Compound	System	Method	Remark	Result
V_O with 2 N substituted for 2 adjacent O near the amorphous SiO2/amorphous InGaZnO4 interface (model 2)	z = 0.5 Å into amorphous InGaZnO4, with z = 0 at interface 2	r2SCAN	one site in one model; a metastable level in HSE06; the glass itself may hold the carrier; the defect moves or rebonds away from this site; includes a wider rearrangement of the stack; an unsure charge correction; the same calculation in HSE06 missed its lab check	E(+4/+3) − EV, with EV of amorphous InGaZnO4 0.87 eV; E(+3/+2) − EV, with EV of amorphous InGaZnO4 0.69 eV; E(+2/+1) − EV, with EV of amorphous InGaZnO4 1.34 eV
V_O with added Cl near the a-Al2O3/a-InGaZnO4 interface	z = 6.4 Å into amorphous InGaZnO4, with z = 0 at interface 1	TASK	one site in one model; the glass itself may hold the carrier; includes a wider rearrangement of the stack; the same calculation in HSE06 missed its lab check	E(+3/+1) − EV, with EV of amorphous InGaZnO4 0.07 eV